Calculated properties

compound	method	remark	result
SiI4 adsorbed on Si-terminated ZrSi2(021) (axes c < a < b)	rev-vdW-DF2	some starts fell apart, so it may be short-lived	change in zero-point energy upon adsorption 0 eV; Bader charge on the adsorbate (net) -0.61 e; adsorbate-induced work function change, one adsorbate per 0.92 nm² 0.18 eV; wavenumber of the stiffest harmonic adsorbate mode 310 cm-1
AlH₂F on Ru(0001)	rev-vdW-DF2	-	change in zero-point energy upon adsorption 0.04 eV; Bader charge on the adsorbate (net) 0.51 e; adsorbate-induced work function change, one adsorbate per 1.02 nm² 0.43 eV; wavenumber of the stiffest harmonic adsorbate mode 1715 cm-1
CpH adsorbed on Al-terminated θ-CuAl2(001)	rev-vdW-DF2	-	change in zero-point energy upon adsorption 0.03 eV; Bader charge on the adsorbate (net) -1.34 e; adsorbate-induced work function change, one adsorbate per 1.46 nm² -0.23 eV; wavenumber of the stiffest harmonic adsorbate mode 3093 cm-1
CH₃CH₂CH₃ on Mo(110)	rev-vdW-DF2	-	change in zero-point energy upon adsorption -0.03 eV; Bader charge on the adsorbate (net) -0.06 e; adsorbate-induced work function change, one adsorbate per 1.12 nm² -0.45 eV; wavenumber of the stiffest harmonic adsorbate mode 3002 cm-1